Computed values

Within HSE06, O4Pb2Ti (space group I4/mmm) (pressurized to 9 GPa) is found to have a relative change in volume ΔV/V0 of -5.484 %.